{"compound": "WRh", "space_group": "P4/mmm, tetragonal", "method": "PBEsol", "bulk modulus [GPa]": 324}
{"compound": "Y2AgC", "space_group": "R-3m, rhombohedral", "method": "MACE-MPA-0 (machine-learned potential)", "bulk modulus [GPa]": 65}
{"compound": "MoWO6", "space_group": "P-1", "method": "PET-OMat-S (machine-learned potential)", "bulk modulus [GPa]": 39}
{"compound": "Hf2NbAg", "space_group": "P4/mmm, tetragonal", "method": "PET-MAD-S 1.6 (machine-learned potential)", "bulk modulus [GPa]": 112}
{"compound": "KNaZnTe2", "space_group": "I-4m2, tetragonal", "method": "PBEsol", "bulk modulus [GPa]": 21}
{"compound": "AgInSn", "space_group": "Pmc2_1, orthorhombic", "method": "PET-OMat-S (machine-learned potential)", "bulk modulus [GPa]": 53}
{"compound": "Ag2Al2Se3Te", "space_group": "C2, monoclinic", "method": "PBEsol", "bulk modulus [GPa]": 58}
{"compound": "Hf3NbRu2Zn2", "space_group": "I4mm", "method": "PET-OMAD-S (machine-learned potential)", "bulk modulus [GPa]": 152}
{"compound": "Ag2HfBr6", "space_group": "P-31m, trigonal", "method": "PET-OMAD-S+D3(BJ) (machine-learned potential)", "bulk modulus [GPa]": 24}
{"compound": "BaCdPt2Al", "space_group": "I-4m2, tetragonal", "method": "PBEsol", "remark": "doubtful: it relaxed to a cell whose proportions differ from the given one's by over 8%", "bulk modulus [GPa]": 90}
{"compound": "RbKLi2Se2", "space_group": "P4mm, tetragonal", "method": "GAM", "bulk modulus [GPa]": 21}
{"compound": "Sc3TiGa2Co6", "space_group": "Immm", "method": "PBEsol", "bulk modulus [GPa]": 163}
{"compound": "HfRuCuSi2", "space_group": "I-4m2, tetragonal", "method": "PBEsol", "bulk modulus [GPa]": 190}
{"compound": "In2STe2", "space_group": "Imm2, orthorhombic", "method": "PET-OMAD-S (machine-learned potential)", "bulk modulus [GPa]": 21}
{"compound": "Ag2CdGeTe4", "space_group": "I-42m, tetragonal", "method": "PET-OMAD-S (machine-learned potential)", "bulk modulus [GPa]": 45}
{"compound": "NaCdPS4", "space_group": "I-4, tetragonal", "method": "MACE-MPA-0 (machine-learned potential)", "bulk modulus [GPa]": 24}
{"compound": "Li2BaCaSbAs", "space_group": "C2/m, monoclinic", "method": "MACE-MPA-0 (machine-learned potential)", "bulk modulus [GPa]": 37}
{"compound": "Si3GeSn2", "space_group": "I-4m2, tetragonal", "method": "PBEsol", "bulk modulus [GPa]": 67}
{"compound": "NaLiSn2Cl6", "space_group": "R3, rhombohedral", "method": "r2SCAN", "bulk modulus [GPa]": 10}
{"compound": "Hg3ZnSeTe3", "space_group": "Pm, monoclinic", "method": "MACE-MPA-0 (machine-learned potential)", "bulk modulus [GPa]": 37}
{"compound": "IrCu2Al4", "space_group": "Cmmm, orthorhombic", "method": "PBEsol", "bulk modulus [GPa]": 147}
{"compound": "La2PdIrIn4", "space_group": "Amm2", "method": "MACE-MPA-0 (machine-learned potential)", "bulk modulus [GPa]": 71}
{"compound": "MgLu2SiO6", "space_group": "R-3, rhombohedral", "method": "PET-OMat-S (machine-learned potential)", "bulk modulus [GPa]": 139}
{"compound": "K2HfH6", "space_group": "P-62m, hexagonal", "method": "PBEsol", "bulk modulus [GPa]": 39}